DFT results

[r2SCAN molecular dynamics] α-cristobalite SiO2(101) with 4.9 F per nm², then modified (O replaced by 2 F: 3.7 per nm²), recoil ejection of OSiF3 from the surface, individual trajectory after a 13.1 eV surface-normal kick toward the vacuum on OSiF3 as a whole, linked to the slab by 1 O–Si bond, its O located 2.54 Å below the uppermost atom, 1.63 nm² cell at 0 K: normal component of the OSiF3 kinetic energy after 11.96 fs = 10.96 eV, normal component of the OSiF3 kinetic energy after 22.94 fs = 8.33 eV, normal component of the OSiF3 kinetic energy after 37.41 fs = 5.30 eV, normal component of the OSiF3 kinetic energy after 53.76 fs = 2.88 eV, normal component of the OSiF3 kinetic energy after 80.18 fs = 1.71 eV, normal component of the OSiF3 kinetic energy after 106.7 fs = 1.65 eV